Q: What does r2SCAN give for a (001) thin film of Au3In (about 10 Å thick, with Al for the outermost In) (remark: doubtful)?
A: The work function φ is 5.11 eV.

Task: estimate the r2SCAN result for the NiCr2S4(001) surface (C2/m) (5.1 Å film) (remark: doubtful).
Answer: work function φ 5.61 eV

Task: estimate the LDA result for the (10-10) surface of FeCo5 (P-62m) (7.4 Å film).
Answer: work function φ 4.26 eV

Q: What does PBEsol give for the RhPt2(101) surface (I41/amd) (7.6 Å film)?
A: The work function φ is 5.50 eV.

Task: estimate the PBEsol result for the MgCuS2(11-20) surface (P3m1) (5.7 Å film).
Answer: work function φ 5.45 eV

Task: estimate the HSE12+SOC result for a (010) film of La3Au2As4 (about 8 Å thick (on the ordered crystal's own axes), with Sb for the outermost As).
Answer: work function φ 4.35 eV

Task: estimate the HSEsol result for the Mg2PtPd3(010) surface (Cmmm) (6.1 Å film).
Answer: work function φ 4.34 eV

Q: What does r2SCAN give for the Ru2CoAl2(001) surface (I4/mmm) (14.0 Å film)?
A: The work function φ is 3.31 eV.